SiCl adsorbed on Ni-terminated δ-Ni2Si(100) (axes b < a < c)
functional: rev-vdW-DF2
remark: this method missed its lab check
ΔE<sub>form</sub> with SiH<sub>4</sub>, HCl and H<sub>2</sub> gases as the energy reference: -1.74 eV

clean (110)-oriented RuAl surface, F atom (bonded to C; one of 6 alike) of intact adsorbed hexafluoroacetylacetone (enol), surface coverage 1.00 nm⁻²
functional: r2SCAN on r2SCAN+rVV10 geometries
net Bader charge of the fluorine atom in the ground state: -0.67 e
Bader charge on F in the core-hole state, including the charge of the hole: 0.04 e
increase in the adsorbate's Bader electron population with the core hole (an overestimate of the charge transfer): 0.49
highest minus lowest initial-state F 1s core-level shift (CLS) among like atoms: 0.35 eV

clean Si0.75Ge0.25(001)-2×1, strained to the lattice of Si (−1.0%), reaction AsH3(g) → AsH2* + H* (dissociative adsorption) at the two atoms of one dimer (bare Ge and bare Ge), 2.36 nm² cell
functional: r2SCAN+rVV10
remark: this method missed its lab check on barriers; one random arrangement of the alloy
transition-state energy relative to the separated reactants: -0.12 eV
activation energy of the reverse reaction: 1.67 eV

reactant complex of the gas-phase reaction Mo(cyclo[CH2CHCHCHCHCHCH])(CO)2 + SiF(OH)(OSiH3)2 → MoH(cyclo[CH2CHCHCHCHCHCH])(OSiF(OSiH3)2)(CO)2, singlet; second reactant: a molecular model of a silanol beside a fluoride; surface modeled: silica
functional: PW6B95-D3(BJ)//ωB97X-D3(BJ)
remark: not checked against measurements
ΔH_298 with respect to the isolated reactants: -94.7 kJ/mol

Mo2N (space group I41/amd), Cu migration by the vacancy mechanism, on Mo's site, paired with a vacancy of Mo
functional: r²SCAN
remark: not checked against measurements; the host's order may not be its lowest; the perfect host can distort, which makes this less sure; activation energies built on it missed their lab check
barrier to long-range 3D migration: 2.74 eV
energy of the highest solute–vacancy exchange transition state above the lowest-energy solute–vacancy pair: 0.10 eV

pristine β-Si<sub>3</sub>N<sub>4</sub>(0001), surface Si atom (bonded to 3 N, and to N of the adsorbate; 0.2 Å below the adsorbate-free surface's top heavy atom) beside intact adsorbed SiMe3(NMe2), surface coverage 0.67 nm⁻²
functional: r2SCAN on r2SCAN+rVV10 geometries
remark: the surface is metastable, as it has a lower form; at best metastable, as a reacted form is lower
net Bader charge of the silicon atom in the ground state: 3.02 e
Bader charge on Si in the core-hole state, including the charge of the hole: 2.87 e

Au<sub>2</sub>TiAl (space group Fm-3m, cubic)
functional: GGA-PBEsol
remark: not checked against measurements; the lattice has imaginary phonons at 295 K in one or more functionals
ρ₀λ product (constant mean free path approximation): 12.1 ×10⁻¹⁶ Ω m²

gas-phase reaction MoF4Cl → MoF4 + Cl
functional: a collision-limit estimate on ωB97M-V//PBE0-D3(BJ)
remark: not checked against measurements
maximum possible log10 k∞ at 200 °C, k∞ in s⁻¹: -11.0
maximum possible log10 k∞ at 300 °C, k∞ in s⁻¹: -6.2
maximum possible log10 k∞ at 400 °C, k∞ in s⁻¹: -2.8

Mo (space group Im-3m, cubic), interstitial S atom, lowest-energy site, S coordinated by 6 Mo, S from H<sub>2</sub>S with H<sub>2</sub> released
functional: PBEsol on rescaled r2SCAN geometries
remark: not checked against measurements
heat of solution without zero-point correction: 3.87 eV
E<sub>sol</sub> incl. r2SCAN ZPE: 3.82 eV

CuAl<sub>2</sub> (space group I4/mcm, tetragonal), migration of the Ar interstitial
functional: r2SCAN+rVV10 on rescaled r2SCAN geometries
remark: not checked against measurements; the small cell strains the interstitial, raising its energy; the small cell strains the saddle, raising its energy
migration barrier for 3D diffusion without ZPE correction: 1.95 eV
activation energy for three-dimensional migration including r2SCAN zero-point energy: 1.94 eV

gaseous AlHI2, name: hydridodiiodoaluminium
functional: ωB97M-V without VV10//ωB97X-D3(BJ)
dipole moment: 0.62 D

an N dangling bond (backed by two Si and one Ga) near the interface of Si3N4 on the polar faces of GaN, 1.1 Å into the amorphous Si3N4 from interface 1, the Ga face, (0001), of GaN against Si3N4, total charge 0, reaction: N• + H2 → N-H + H
functional: RPBE
remark: one path at one site in one model; the released atom ends up bonded, not free; the products have a lower arrangement; not checked against measurements
E<sub>FS</sub> − E(DB⁰) − E(H<sub>2</sub>, gas): 1.37 eV

P on graphene (one adsorbed atom)
functional: rev-vdW-DF2
remark: not checked against measurements; functionals disagree on its spin
adatom adsorption energy E<sub>ads</sub> (gas-phase atom as zero, negative if bound): -0.157 eV

gas-phase dissociation guan → (CH3)2NCNCH(CH3)2 + NiPr, parent molecule: the neutral radical of the N,N'-diisopropyl-2-dimethylamidoguanidinato ligand
functional: PBE0-D3(BJ)//ωB97X-D3(BJ)
remark: not checked against measurements
BDE at 0 K: 3.23 eV

fluorite CaF<sub>2</sub>, substitutional Na on the Ca site, charge -1, atom: F with 3 Ca at 2.30 Å and 1 Na at 2.43 Å, 2.4 Å from the defect
functional: PBEsol ΔSCF on r2SCAN geometries
remark: such values missed their lab check, which had only other elements
ΔBE(F 1s) vs. defect-free bulk: -0.86 eV

gaseous CF2CO
functional: ωB97M-V//ωB97X-D3(BJ)
remark: not checked against measurements
adiabatic electron affinity EA_ad (anion undergoes rearrangement): 1.33 eV

reaction between surface-bound Si<sub>2</sub>H<sub>6</sub> and one chlorine adatom that leaves SiH<sub>3</sub>SiH<sub>2</sub> and HCl adsorbed on the Si-terminated (10-11) face of hexagonal MoSi<sub>2</sub>
functional: rev-vdW-DF2
remark: not checked against measurements; a bond is so stretched that an adsorbate may be little more than its pieces
energy of reaction with all species adsorbed separately: 0.36 eV

bare Ru(0001), MoCl5 adsorbed on a full inhibitor layer of trimethoxy(propyl)silane (bound by Si(nPr)(OMe)3 → SiC6H15O3* + ½ H2; 1.9 per nm²), less one molecule per cell,, 1.57 nm² cell, gas at 10 Pa
functional: transition-state theory on rev-vdW-DF2//r2SCAN+rVV10
remark: not checked against measurements; with estimated vibrations
log₁₀ of the equilibrium fractional surface coverage of the undissociated molecule at 400 °C, reactions excluded: 0.0

amorphous phase of In-Ga-Zn-O with 2:1:3 cation stoichiometry, O vacancy (charge +1; the missing O was bonded to 1 In and 2 Zn; nearest metals In at 1.4 Å, Zn at 2.5 Å, Zn at 2.8 Å, In at 3.0 Å and Zn at 3.2 Å)
functional: r²SCAN
remark: not checked against measurements; a learned potential made the glass; this form is never the stable one in HSE06
standard deviation of the complete electron paramagnetic resonance line shape from hyperfine coupling to indium, gallium and hydrogen nuclei: 407.5 mT
rms width of the whole ESR spectrum from In, Ga and H hyperfine coupling with the dominant nucleus omitted: 7.5 mT
participation ratio (PR) of the spin density as a fraction of a roughly 160-atom cell: 0.039

otherwise H-covered Ge0.875Sn0.125(001)-2×1, strained to the lattice of Ge (−1.9%), reaction SiHCl3(g) → SiHCl2* + Cl* (dissociative adsorption) at the two atoms of one dimer (bare Ge and bare Ge), 2.56 nm² cell
functional: rev-vdW-DF2//r2SCAN+rVV10
remark: not checked against measurements; one random arrangement of the alloy
adsorption energy of the reactant before it reacts (negative values mean binding): -0.35 eV
ΔE<sub>rxn</sub> from the separated reactants to the product: -1.19 eV

the gas-phase reaction cyclo[C(CH3)(SiCl3)CHCHCHCH] → cyclo[C(SiCl3)CHCHCHCH] + CH3
functional: optB88-vdW//PBE0-D3(BJ)
remark: not checked against measurements
ΔH_298K of reaction: 286.6 kJ/mol

the reaction Ir(C2H4)(Cp)* → Ir(C2H4)* + (Cp)* on Ir(111)
functional: optB88-vdW//rev-vdW-DF2
remark: the same calculation in rev-vdW-DF2 missed its lab check; the barrier may be far too high, as the path may not begin at the reactant's lowest pose; DFT didn't follow the whole path
activation energy from the adsorbed reactant: 0.72 eV

a regular O atom near the interface of amorphous Al2O3 on amorphous InGa3Zn2O8, 3.1 Å into the amorphous Al2O3 from interface 2, total charge +1, reaction: O-H → H on another O, sought towards the channel's middle
functional: r²SCAN
remark: one path at one site in one model; not checked against measurements
E<sub>a</sub>,fwd: 0.21 eV
reverse reaction barrier: 0.29 eV
reaction energy ΔE<sub>r</sub> (E<sub>FS</sub> − E<sub>IS</sub>): -0.07 eV

a-InGaZnO (In:Ga:Zn = 1:1:4) with one O atom replaced by N
functional: DD-PBE0
remark: a learned potential made the glass; not checked against measurements, and a related check on crystals missed; a single hole may be bound too weakly
standard deviation over sites of the effective correlation energy U: 0.63 eV

molecular O<sub>2</sub> at an interstitial site in a-Ga<sub>2</sub>O<sub>3</sub>, site next to a void, relaxing at q = 0 to triplet O<sub>2</sub> with no O–metal bonds
functional: HSE06 (relaxed in HSE06)
remark: a learned potential made the glass; not checked against measurements, and a related check on crystals missed; one site in one model
effective electron correlation energy (U): 0.07 eV

gas-phase abstraction Ir(EtCp)(cod) + H → Ir(cyclo[CH2CH2CHCHCH2CHCHCH])(EtCp) + H2, cod: 1,5-cyclooctadiene
functional: r2SCAN-D4//ωB97X-D3(BJ)
remark: the same calculation in ωB97M-V missed its lab check on transition metals' reaction enthalpies
298 K reaction enthalpy: -68.9 kJ/mol

substitution step from [HfF<sub>2</sub>(OH)<sub>2</sub>(H<sub>2</sub>O)<sub>2</sub>] + HF to [HfF<sub>3</sub>(OH)(H<sub>2</sub>O)<sub>2</sub>] + H<sub>2</sub>O in water
functional: ωB97M-V/SMD//B3LYP-D4 with no outer waters
remark: not checked against measurements, and ωB97M-V/SMD's mean absolute error on binding constants is 8.1 log units
log_10 K (25 °C): 10.0
ΔG° of reaction at 25 °C: -57.4 kJ/mol

the gas-phase dissociative ionization e⁻ + Si(CF3)Cl → SiCl + CF3⁺ + 2 e⁻
functional: ωB97M-V//ωB97X-D3(BJ)
remark: not checked against measurements
thermochemical threshold at 0 K: 11.96 eV

methylated amorphous SiO2 (a model of SiOCH), with 2.8 Si-CH3 and 1.4 OH per nm², reaction [C2H3O2]* + Ru(EtCp)(NC4H4) → EtCp* + [C2H3O2]Ru(NC4H4) (Ru(EtCp)(NC4H4) = (ethylcyclopentadienyl)(pyrrolyl)ruthenium) at a full inhibitor layer of acetic acid (bound by AcOH + OH* → C2H3O2* + H2O; 0.7 per nm²), 1.45 nm² cell, gas at 10 Pa
functional: transition-state theory on optB88-vdW//r2SCAN+rVV10
remark: not checked against measurements; a higher saddle may lie on the way; from a constrained structure, not a true saddle; one patch of a glass that a learned potential made; the by-product is still bonded; the constraint may raise the top; the slab may have a lower form; with estimated vibrations
log10 of the net rate per site in s⁻¹ at 150 °C, ignoring competing reactions: -36.5
log10 of the net rate per site in s⁻¹ at 250 °C, ignoring competing reactions: -29.9
log10 of the net rate per site in s⁻¹ at 350 °C, ignoring competing reactions: -25.5

h-BN (space group P63/mmc), vacancy of B next to interstitial H, at the measured lattice, charge 0, spin 1, about C2v symmetry, nucleus: N with 3 B at 1.44 to 1.45 Å, 2.36 Å from the atom with the most spin, mean of 2 alike, the lower in isotropic coupling's size of 2 such
functional: DD-PBE0 on HSE06 geometries
isotropic ¹⁴N hfcc: 6.73 MHz
¹⁴N anisotropic hyperfine constant b (A∥ = a + 2b): 1.49 MHz
¹⁴N quadrupole coupling constant e²qQ/h: -0.39 MHz
spin density integrated over the atom's Voronoi cell: 0.045 electrons

fluorinated (110)-oriented rutile SnO<sub>2</sub> with a surface fluorine concentration of 9.3 atoms nm⁻², reaction SnCl* + F* + SiCl4(g) → SnCl2* + SiFCl3(g) at a top Sn atom (originally bonded to 5 O and 1 F), surface area of 1.29 nm² per cell
functional: ωB97M-V//r2SCAN+rVV10
remark: not checked against measurements; a state may be metastable; sensitive to the slab's thickness
ΔE<sub>uptake</sub> of the ligand: 2.05 eV

PtCu3 (space group Pm-3m)
functional: r²SCAN
remark: not checked against measurements
ballistic-limit conductance per cross-sectional area, current crossing the (001) plane: 0.802 ×10¹⁵ S/m²
ballistic-limit conductance per cross-sectional area, current crossing the (110) plane: 0.872 ×10¹⁵ S/m²
ballistic-limit conductance per cross-sectional area, current crossing the (111) plane: 0.878 ×10¹⁵ S/m²
ballistic conductance per area, mean over all planes: 0.851 ×10¹⁵ S/m²